Computed values

monoclinic Sb2AsS2 in C2/m, neutral arsenic self-interstitial, 30-atom cell, from the pure elements | MACE-MPA-0 (machine-learned potential) | E_f: 1.8 eV
antiperovskite PbSr3O, neutral oxygen vacancy defect, 40-atom cell, from the pure elements | optB88-vdW (remark: doubtful) | E_f: 7.3 eV
rhombohedral GeSi2N4 in R3m, neutral germanium-on-silicon antisite (6-fold site), 28-atom cell, from the pure elements | RPBE (remark: doubtful: it includes the strain energy of another functional's geometry) | E_f: 3.3 eV
monoclinic GeSi2C2Sn in Cm, neutral tin-on-germanium antisite, 36-atom cell, from the pure elements | DFT-LDA | E_f: 1.3 eV
trigonal PbMgI4 in P-3m1, neutral lead vacancy defect, 24-atom cell, from the pure elements | DFT-LDA (remark: doubtful: it includes the strain energy of another functional's geometry) | E_f: 3.4 eV
trigonal Zn6SSe4Te in P3m1, neutral interstitial fluorine atom, 36-atom cell, from the pure elements | SevenNet-l3i5+D3(BJ) (machine-learned potential) | E_f: -2.2 eV
monoclinic Ta5Sc5Ge6 in Pm, neutral germanium vacancy defect (site 1 of 6), 32-atom cell, from the pure elements | DFT (PBE) | E_f: 3.4 eV
monoclinic CsGeBr2I in Pm, neutral iodine vacancy defect, 30-atom cell, from the pure elements | DFT (PBEsol) | E_f: 2.4 eV
Pb5Sn3Se8 in P2/m, neutral Se-on-Pb antisite (site 3 of 3), 32-atom cell, from the pure elements | DFT (PBEsol) (remark: doubtful) | E_f: 2.2 eV
ordered SnSe0.5S1.5, neutral sulfur-on-tin antisite (next to 4 S and 2 Se) in a sheet, 36-atom cell, from the pure elements | r2SCAN meta-GGA (remark: doubtful: it includes the strain energy of another functional's geometry) | E_f: 3.2 eV
tetragonal Ni in I4/mmm, neutral nickel self-interstitial, under +1.5% of biaxial strain in the (001) plane, 27-atom cell, from the pure elements | SevenNet-l3i5 (machine-learned potential) | E_f: 4.6 eV
Ti3WC2 in Ima2, neutral Ti-on-W antisite, 24-atom cell, from the pure elements | DFT (PBE) | E_f: -0.8 eV
triclinic Ga5InP6 in P1, neutral phosphorus vacancy defect (site 5 of 6), 24-atom cell, from the pure elements | SevenNet-l3i5+D3(BJ) (machine-learned potential) | E_f: 1.8 eV
cubic TiSrO3, neutral oxygen vacancy defect, 35-atom cell, from the pure elements | DFT (PBEsol) | E_f: 5.2 eV
orthorhombic ordered Ge0.5Si0.5O2 in P21212, neutral silicon vacancy defect, 24-atom cell, from the pure elements | DFT (PBE) | E_f: 12.9 eV
rhombohedral GaAlIn2O6 in R3, neutral interstitial lithium atom, 40-atom cell, from the pure elements | DFT-LDA (remark: doubtful: it includes the strain energy of another functional's geometry) | E_f: -0.5 eV
A15 V3Si, neutral vanadium vacancy defect, 32-atom cell, Si-rich | PET-OMat-S (machine-learned potential) | E_f: 1.8 eV
BiSb3Se4Te2, neutral antimony vacancy defect (site 3 of 3) in a sheet, 20-atom cell, from the pure elements | r2SCAN+D3(BJ) (remark: doubtful: it includes the strain energy of another functional's geometry) | E_f: 2.2 eV
HgIn in R-3m, neutral Hg vacancy, 32-atom cell, Hg-rich | DFT (PBE) (remark: doubtful) | E_f: 0.2 eV
Hf2SnGeO8 in Immm, neutral O vacancy (next to 2 Hf and 1 Sn), 36-atom cell, from the pure elements | DFT (PBE) (remark: doubtful: it includes the strain energy of another functional's geometry) | E_f: 4.4 eV
orthorhombic TaNb2ZrSi8 in C222, neutral silicon vacancy defect (next to 3 Nb, 9 Si and 2 Zr), 36-atom cell, from the pure elements | DFT (PBE) | E_f: 1.8 eV
trigonal NbTi2CN2 in P3m1, neutral carbon vacancy defect, 24-atom cell, from the pure elements | DFT (PBE) (remark: doubtful: it includes the strain energy of another functional's geometry) | E_f: 0.9 eV
phase III Na2SO4, neutral oxygen vacancy defect (3-fold site), 28-atom cell, from the pure elements | RPBE (remark: doubtful: it includes the strain energy of another functional's geometry) | E_f: 2.5 eV
orthorhombic ordered In0.75Al0.25P in Pmm2, neutral aluminum-on-indium antisite (site 1 of 2), 32-atom cell, from the pure elements | DFT (PBEsol) (remark: doubtful: it includes the strain energy of another functional's geometry) | E_f: -0.5 eV